CdMgZr (space group P4/nmm, tetragonal) was studied in HSE, where its elastic constant C33 equals 73.63 GPa, its elastic constant C44 equals 61.10 GPa and its longitudinal speed of sound in a polycrystal equals 4.307 km/s. Within DD-RSH-CAM, MgSe2Te4Zn5 (space group P3m1, trigonal) (+1.2% biaxial strain in the (0001) plane) is found to have a calculated smallest direct gap of 1.944 eV.